First-principles data

r²SCAN predicts that the Ir-Zn compound Ir3Zn in I4/mmm has a shear modulus of elasticity of 136 GPa, an elastic modulus of 355 GPa, a negative ratio of transverse to axial strain of 0.30, a ρ_calc of 19.1 g/cm³, a bulk modulus under hydrostatic loading of 301 GPa and an elastic anisotropy index Aᵁ of 0.33.

r²SCAN+rVV10 shifted to the HSE06 gap predicts that AgZn2AlTe4 (silver zinc aluminum telluride) in I-42m has a n(E ⊥ c) at 589 nm of 3.07 and a refractive index along the c axis at 589 nm of 3.12.

r²SCAN+rVV10 predicts that Ba3Si2P4 in C2/c has an electron effective mass for density of states calculations of 0.38 m_e, an effective DOS N_c (T = 300 K) of 5.9e+18 per cm³, an energy of the next conduction band above the lowest one of 0.69 eV, an effective mass of holes of 0.98 m_e, a density of states effective mass of holes of 2.0 m_e and an effective DOS N_v (T = 300 K) of 7.2e+19 per cm³.

HSE06 gives Ti2Rh5P (titanium rhodium phosphide) in Pbam a calculated band-gap energy of 0.00 eV.

r²SCAN+rVV10 predicts that Y2TeS in R3m has a ΔH_f of -1.97 eV per atom.

r²SCAN gives the Gd-Ni-Al compound Gd3Ni8Al in P6_3/mmc a volume of 14.7 Å³/atom.

r²SCAN gives CsRuAgH6 (cesium ruthenium silver hydride) in Cm an energy separation ΔE to the next valence band of 0.24 eV.

r²SCAN+rVV10 predicts that Ca2Zn2I (calcium zinc iodide) in P6_3/mmc has a Drude plasma energy ħΩ_p of 3.62 eV, a √⟨v_F²⟩ of 5.50 ×10⁵ m/s, a product of resistivity and mean free path of 23.5 ×10⁻¹⁶ Ω m², a smallest principal plasma frequency of 0.72 eV, a ħω_p (max) of 4.41 eV and a ρλ product along the best axis of 16.2 ×10⁻¹⁶ Ω m².